First-principles data

NiCu2Al(11-20) surface (R3m, no. 160), 7.9 Å thick film by EAM (force field) -> surface formation energy 1.56 J m⁻²
B2NP (Pmc21, no. 26), S_P defect, substituted fraction x = 1/16 by PET-MAD-S 1.6 (machine-learned potential) -> substitution energy E_sub -0.32 eV
ZrB12 (Fm-3m), (001) surface, 11.0 Å film by r2SCAN+SOC -> surface formation energy 3.97 J m⁻²
NbW3S7Se (Cm, no. 8), neutral Va_S defect (site 6 of 7), 24-atom simulation cell by vdW-DF3-opt1 -> density of states N(E) averaged over approximately EF ± 0.4 eV 0.192 states/eV per atom
TaSn3S8 (P2/m) by optB88-vdW -> density of states N(E) averaged over approximately EF ± 0.4 eV 0.172 states/eV per atom
Sc5GaN6(010) surface (C2/m, no. 12), 9.4 Å thick film by HSE -> electron affinity (EA) 1.98 eV
IrPd3Ni4Si8 (Cm, no. 8), neutral Va_Pd defect (next to 2 Ni, 2 Pd and 6 Si), 32-atom simulation cell by PBEsol+DMFT -> largest lasting magnetic moment of any d shell in the paramagnetic regime 0.043 μ_B, largest equal-time local magnetic moment of any d shell 0.979 μ_B
Rb3CoH6 (Fm-3m, no. 225), neutral Va_Rb defect (12-fold site), 40-atom simulation cell by LDA -> calculated largest gap near EF 1.875 eV, calculated gap between the highest occupied and lowest unoccupied levels 0.000 eV
Y2ZnAl (Amm2, no. 38), neutral Y_i defect, 24-atom simulation cell by r²SCAN -> density of states N(E) averaged over approximately EF ± 0.4 eV 0.798 states/eV per atom
Tl4ZrTe4(110) surface (C2/m, no. 12), 16.2 Å thick film by HISS+SOC -> valence band maximum below the vacuum level 4.82 eV
PtAg2Cu3 (Pmmm, no. 47), Li_Ag defect, substituted fraction x = 1/12 by r²SCAN -> length of lattice vector a 2.737 Å, b lattice parameter 3.757 Å, length of lattice vector c 8.178 Å, mean dopant–neighbour distance over the 12 closest atoms 2.709 Å, volume change per atom -0.865 %
Hf2TaSe6, neutral Va_Hf defect in a sheet, 27-atom supercell, referenced to the pure elements by vdW-DF-cx (remark: doubtful: it includes the strain energy of another functional's geometry) -> energy of formation 5.03 eV
MnAu12Ag3 (P4/mmm, no. 123), neutral Va_Au defect (site 2 of 5), 32-atom supercell, referenced to the pure elements by r2SCAN+rVV10 (remark: doubtful: it includes the strain energy of another functional's geometry) -> energy of formation 0.95 eV
InGaS2(010) surface (P21/m, no. 11), 7.3 Å thick film by HSE -> calculated band gap 2.36 eV
CaSn2S5(010) surface (P-1, no. 2), 12.8 Å thick film by vdW-DF -> electron affinity (EA) 5.11 eV
Ru2Ga (P21/m, no. 11) by GGA-PBEsol (remark: doubtful: it relaxed to a cell whose proportions differ from the given one's by over 8%) -> V/N 13.4 Å3/atom
PdCu8(100) surface (I4/mmm, no. 139), 15.3 Å thick film by HISS -> calculated band gap 0.00 eV
Pt5B2 (C2/c), (110) surface, 9.0 Å film by HSE -> calculated band gap 0.00 eV
Rh3Cu(100) surface (I4/mmm, no. 139), 7.5 Å thick film by PET-OMat-S (machine-learned potential) -> surface formation energy 2.08 J m⁻²
Al3GaNPAs2 (Cm, no. 8) by rSCAN (remark: doubtful: it includes the strain energy of another functional's geometry) -> ΔH_mix relative to Ga4NPAs2 (I-42m) and Al4NPAs2 (I-42m) -2.240 meV/atom
HfZrCSb (P-3m1), (11-20) surface, 6.8 Å film by HSE -> density of states N(E) averaged over approximately EF ± 0.2 eV 0.336 states/eV per atom
Sc5GeTe5(100) surface (C2/m, no. 12), 18.1 Å thick film by HISS -> density of states N(E) averaged over approximately EF ± 0.2 eV 0.310 states/eV per atom
InAu2Sb (P-6m2) by r²SCAN -> calculated band gap 0.00 eV
TaNb3C2 (Pmn21, no. 31) by r²SCAN -> density of states N(E) averaged over approximately EF ± 0.4 eV 0.311 states/eV per atom
W3MoS4Te4 (Cm), sheet, 2 layers by LDA -> calculated min. direct gap 1.238 eV
ZrPt5Zn4 (P4/mmm, no. 123) by GGA-PBEsol -> V/N 14.6 Å3/atom
CaMn2NP, (100) thin film, around 7 Å in thickness, indices relative to the ordered structure's axes, outermost Mn exchanged for Zn by HSE -> calculated band gap 0.00 eV
AuAg12Sn3 (Amm2, no. 38), neutral Va_Ag defect (site 2 of 7), 32-atom supercell, referenced to the pure elements by SevenNet-l3i5 (machine-learned potential) -> energy of formation 0.29 eV
Ca3Ir2B (C2/c, no. 15) by r²SCAN -> min. internuclear distance 1.953 Å
MgHf3Pt2(010) surface (Pmc21, no. 26), 8.0 Å thick film by GGA-PBEsol -> density of states N(E) averaged over approximately EF ± 0.2 eV 0.961 states/eV per atom
CaY6Se8 (Fm-3m), neutral Se vacancy (6-fold site), 60-atom cell, from the pure elements by AM05 (remark: doubtful: it includes the strain energy of another functional's geometry) -> energy of formation 3.78 eV
Ag2NiGaF8 (Cmmm, no. 65), Pd_Ag defect, substituted fraction x = 1/4 by r²SCAN -> density of states N(E) averaged over approximately EF ± 0.4 eV 0.375 states/eV per atom, spin polarisation of the electronic states near the Fermi level 9.63 %, total spin moment per cell 1.434 μ_B, largest local spin magnetic moment μ_spin 1.745 μ_B